transition-state theory on ωB97M-V//r2SCAN+rVV10 gives the reaction O-H* + Hf(NO3)4 → O-Hf(NO3)3* + HNO3 on amorphous SiO2 with a methylated surface, used as a model of SiOCH, having 2.8 Si-CH3 and 1.4 OH per square nanometer (A = 1.45 nm², P = 10 Pa) (remark: r2SCAN+rVV10 missed its lab check on sticking probabilities; one patch of a glass that a learned potential made; the saddle covers only an earlier part of the step; the slab may have a lower form) a Arrhenius activation energy of the reaction from the adsorbed state (250 °C) of 0.43 eV, a log10 of the rate constant of the reaction from the adsorbed state in s⁻¹ (250 °C) of 8.4 and a log10 of the reaction probability per collision (250 °C) of -1.2.